{"formula": "Y2PtGe2", "sg": "C2/m", "xc": "r²SCAN", "magnetization M [μ_B/atom]": 0.1}
{"formula": "La3Ir3Ga8", "sg": "Immm", "xc": "r²SCAN", "Ga 4s orbital occupancy per atom": 1.0, "Ga 4s-band center vs. E_F (occupied states) [eV]": -6.72, "Ga 4p orbital occupancy per atom": 2.1, "Ga 4p-band center vs. E_F (occupied states) [eV]": -3.27}
{"formula": "Hf4CoC2", "sg": "Cmcm", "xc": "r²SCAN", "Hf 5d orbital occupancy per atom": 2.9, "Hf 5d-band center vs. E_F (occupied states) [eV]": -2.45, "Co 3d orbital occupancy per atom": 7.8, "Co 3d-band center vs. E_F (occupied states) [eV]": -1.89, "C 2p orbital occupancy per atom": 3.4, "C 2p-band center vs. E_F (occupied states) [eV]": -3.05}
{"formula": "Ba7TiN6", "sg": "Pbcn", "xc": "r²SCAN", "ΔE_f [eV atom⁻¹]": -0.9}
{"formula": "La2Pd3PtGe4", "sg": "P-4m2", "xc": "r²SCAN", "L* value": 75, "CIE a*": -3, "colour coordinate b*": 9, "chroma (C*_ab)": 10}
{"formula": "C10H6Br2O2", "sg": "P2_1/c", "xc": "r2SCAN+rVV10", "E_hull [meV atom⁻¹]": 286, "cohesive energy (E_coh) [eV atom⁻¹]": 5.12, "volumetric mass density [g/cc]": 2.20}
{"formula": "Sr2PtZn", "sg": "Amm2", "xc": "r²SCAN", "elastic stiffness C44 [GPa]": 23.4, "elastic stiffness C55 [GPa]": 20.6, "elastic stiffness C66 [GPa]": 20.6}
{"formula": "NH4CuPO4·H2O", "sg": "Pmn2_1", "xc": "r2SCAN+U+rVV10", "magnetic moment at the Cu site [μB]": 0.77}
{"formula": "CoTi2O2(PO4)2", "sg": "P2_1/c", "xc": "r2SCAN+U", "Bader volume averaged over Co sites [Å3]": 9.3, "Bader volume averaged over Ti sites [Å3]": 7.0, "Bader volume averaged over P sites [Å3]": 2.7, "Bader volume averaged over O sites [Å3]": 14.5}
{"formula": "CaMgPd2", "sg": "P4/mmm", "xc": "r²SCAN", "worst-axis resistivity scaling figure of merit ρ_0 × λ [×10⁻¹⁶ Ω m²]": 24.2}
{"formula": "C12H9FN2O", "sg": "Cc", "xc": "r2SCAN+rVV10", "elastic stiffness C44 [GPa]": 9.8, "elastic stiffness C55 [GPa]": 4.3, "elastic stiffness C66 [GPa]": 9.4, "elastic stiffness C15 [GPa]": 2.8, "elastic stiffness C25 [GPa]": 2.4, "elastic stiffness C35 [GPa]": 2.2}
{"formula": "Mg4Pd2PtAg", "sg": "R-3m", "xc": "r²SCAN", "rigidity modulus [GPa]": 30.5, "Young's modulus E [GPa]": 83.0, "Poisson ratio (ν)": 0.36, "volumetric mass density [g/cc]": 7.86, "inverse volume compressibility [GPa]": 99.9, "universal anisotropic index": 5.3}
{"formula": "Sr2NiSb2", "sg": "C2/m", "xc": "HSE", "computed energy gap including spin-orbit interaction [eV]": 0.00}
{"formula": "SrThF6", "sg": "Fm-3m", "xc": "HSE", "computed lowest direct bandgap [eV]": 8.76, "computed energy gap including spin-orbit interaction [eV]": 8.38, "computed spin-orbit-corrected direct band-gap energy [eV]": 8.43}
{"formula": "LaCoH6", "sg": "R-3m", "xc": "r²SCAN", "average La Bader charge [e]": 2.01, "average Co Bader charge [e]": 0.36, "average H Bader charge [e]": -0.39}
{"formula": "TiMoTe3F", "sg": "P3m1", "xc": "HSE", "computed lowest direct bandgap [eV]": 1.47, "computed energy gap including spin-orbit interaction [eV]": 0.71}